Computed values

[PET-OMat-S (machine-learned potential)] monoclinic AgCuS2 in No. 14, +0.75% (001) biaxial strain (remark: doubtful: it relaxed to a cell whose proportions differ from the given one's by over 8%): total energy per atom referenced to zero strain = 0.490 meV/atom, mean in-plane stress (negative in compression) = 0.554 GPa
[PET-OMat-S (machine-learned potential)] trigonal Ti2NbN3 in No. 164, -1.5% (0001) biaxial strain: total energy per atom referenced to zero strain = 5.693 meV/atom, mean in-plane stress (negative in compression) = -6.330 GPa
[r²SCAN] A15 Nb3Al in Pm-3n, +1% biaxial strain in the (110) plane (remark: doubtful): total energy per atom referenced to zero strain = -1.723 meV/atom
[PBE] rhombohedral SrCaF4 in No. 166, +3% (0001) biaxial strain: total energy per atom referenced to zero strain = 8.325 meV/atom, mean in-plane stress (negative in compression) = 2.971 GPa